Calculated properties

gas-phase ion-pair formation e⁻ + ZrMeF → ZrF⁺ + CH3⁻ + e⁻ / ωB97M-V//ωB97X-D3(BJ) (remark: not checked against measurements; a ground state's spin is unsure) / thermochemical threshold energy at 0 K: 9.61 eV
gas-phase dissociative ionization e⁻ + InHEt2 → InHEt + C2H5⁺ + 2 e⁻ / ωB97M-V//ωB97X-D3(BJ) (remark: not checked against measurements) / thermochemical threshold energy at 0 K: 10.47 eV
amorphous HfO₂ with 6.7×10¹⁴ OH/cm², HfCl4 adsorbed on a full inhibitor layer of (dimethylamino)trimethylsilane (bound by SiMe3(NMe2) + H* → SiC3H9* + C2H7N; 2.5 per nm²), less one molecule per cell,, supercell area of 1.19 nm² / HSE06-D3(BJ)//r²SCAN+rVV10 (remark: not checked against measurements; includes a rearrangement of the surface; one patch of a glass that a learned potential made) / molecular adsorption energy (negative if bound): -2.72 eV
the gas-phase ion-pair formation e⁻ + TiCpH2 → TiH2⁺ (rearranged) + Cp⁻ + e⁻ / r²SCAN-D4//ωB97X-D3(BJ) (remark: not checked against measurements) / thermochemical threshold energy at 0 K: 9.23 eV
SiH₃Cl* → SiH₃* + Cl* on O-precovered, Si-terminated tetragonal MoSi₂(112) (12.1 O/nm²), A = 1.24 nm² / harmonic transition-state theory on RPBE//rev-vdW-DF2 (remark: the layer has a lower arrangement that the search missed; the surface itself rearranges; may include a further rebuilding of the surface) / log10 of the reaction probability per collision from the gas (300 °C, if the layer doesn't block it): -17.0
tantalum trialuminide [#139], (103) surface plane, outer planes as cut: Al/Al/Al/Ta at depths of 0.0/0.6/1.1/1.7 Å, axes: 3.8 × 3.8 × 8.6 Å / rev-vdW-DF2 (remark: not checked against measurements) / work function: 4.01 eV [experimental value: Al3Ta (phase not stated): work function = 3 eV (1500 K, approximate)]
bare W(110), reaction HfCl4 → HfCl3* + Cl* at a full inhibitor layer of 1,2-ethanedithiol (bound by ethanedithiol → C2H4* + 2 S* + H2; 2.0 per nm²), less one molecule per cell,, 1.48 nm² cell, gas at 10 Pa / transition-state theory on rev-vdW-DF2//r²SCAN+rVV10 (remark: not checked against measurements; from a constrained structure, not a true saddle; the inhibitors move aside, over an unknown barrier; the product can fall back, so it assumes a further step that takes 1 s; with estimated vibrations) / log10 of the net rate per site in s⁻¹, ignoring competing reactions (150 °C): -2.2 / log10 of the net rate per site in s⁻¹, ignoring competing reactions (250 °C): -1.7 / log10 of the net rate per site in s⁻¹, ignoring competing reactions (350 °C): -1.4
wurtzite-type Zn₀.₆₇Mg₀.₃₃O containing 4.17 at.% substitutional sulfur on an anion basis, σ = 0, single SQS configuration, Zn₃₂Mg₁₆O₄₆S₂ / r²SCAN+rVV10 / effective coordination number of Zn: 3.9 / mean bond length of Zn: 1.981 Å / effective coordination number of Mg: 4.0 / mean bond length of Mg: 1.968 Å / effective coordination number of O: 4.0 / mean bond length of O: 1.972 Å
amorphous ZrO2, reaction Zr-O + HCl → Zr-Cl + H-O of one molecule with one Zr-O bond, at one 1.94 Å bond picked for a low transition state and for a low product, with the attacked Zr bonded to 6 O, and the leaving O to 2 Zr at an angle of 150° to the bond / PBE0-D3(BJ) on r²SCAN+rVV10 geometries (remark: a learned potential made the glass) / computed gap of the cell at Γ (before the molecule comes): 6.01 eV
B3 aluminium arsenide, missing arsenic atom (v_As), in the q = -1 charge state / r²SCAN (remark: the vacancy's electrons may be shared out unevenly) / Bader charge of Al (mean over 4 atoms 2.1 Å from the defect's centre): 1.31 e / Bader charge of As (mean over 4 atoms 3.7 Å from the defect's centre): -1.91 e / Bader charge of As (mean over 8 atoms 4.0 Å from the defect's centre): -1.99 e / Bader charge of Al (mean over 4 atoms 4.8 Å from the defect's centre): 1.99 e
gaseous SeCl(NHMe), name: chloro(methylamido)selenium / binary-encounter-Bethe (BEB) theory on Hartree-Fock orbitals with an ωB97M-V threshold (remark: not checked against measurements) / total electron-impact ionization cross section at 10 eV: 0.237 Å² / total electron-impact ionization cross section at 12 eV: 0.756 Å² / total electron-impact ionization cross section at 15 eV: 2.14 Å² / total electron-impact ionization cross section at 20 eV: 4.85 Å² / total electron-impact ionization cross section at 30 eV: 8.60 Å² / total electron-impact ionization cross section at 50 eV: 11.6 Å²
surface step Al(Me-amd)(CH₃)₂(ads) → Al(Me-amd)(CH₃)(ads) + CH₃(ads) on the Al/Ir termination of IrAl(110), Me-amd: N,N'-dimethylacetamidinate / r²SCAN+rVV10//rev-vdW-DF2 (remark: the same calculation in rev-vdW-DF2 missed its lab check; the barrier may be too low, as DFT didn't follow the whole path) / activation barrier from the adsorbed reactant: 0.29 eV / energy of the transition state relative to the gas-phase reactant: -1.96 eV
amorphous InGaZnO_x (In/Ga/Zn molar ratio 2/1/3), O atom (bonded to 3 Zn; 3.31 Å from the defect) at an O vacancy holding one H (charge -1; as H on metal; the missing O was bonded to 1 In, 2 Ga and 1 Zn; nearest metals Ga at 1.3 Å, In at 1.7 Å, Zn at 2.7 Å, Ga at 3.1 Å and Zn at 3.3 Å) / r²SCAN (remark: such values missed their lab check; a learned potential made the glass; metals trap two of the electrons, and in HSE06 such forms are almost never as stable as charge +1; the sign means little, as η is near 1) / quadrupole coupling C_Q of ¹⁷O: 2.21 MHz / field-gradient asymmetry η: 0.97
amorphous InGaZnO_x (In/Ga/Zn molar ratio 1/3/6), Ga atom (neighbours O at 1.86, 1.87 and 1.93 Å; nearest metal Zn at 3.03 Å; 1.75 Å from the defect) with the most spin in its sphere at an O vacancy (charge +1; the missing O was bonded to 2 Ga and 1 Zn; nearest metals Ga at 1.7 Å, Zn at 2.6 Å, Zn at 3.1 Å, Ga at 3.2 Å and Zn at 3.5 Å) / r²SCAN (remark: a learned potential made the glass; this form is never the stable one in HSE06) / net s spin on the atom (in its PAW sphere): 0.168 electrons / net p spin on the atom (in its PAW sphere): 0.126 electrons / net d spin on the atom (in its PAW sphere): -0.001 electrons
WF₆(ads) on Si-terminated WSi₂(112), tetragonal phase / rev-vdW-DF2 (remark: this method missed its lab check on binding energies) / harmonic free energy of adsorption at 10 Pa (200 °C): 0.16 eV / harmonic free energy of adsorption at 10 Pa (300 °C): 0.39 eV / harmonic free energy of adsorption at 10 Pa (400 °C): 0.61 eV
HfCl⁺ + F + 2e⁻ channel in electron ionization of gaseous HfFCl / ωB97M-V//ωB97X-D3(BJ) (remark: not checked against measurements; spin-contaminated) / thermochemical threshold energy at 0 K: 13.80 eV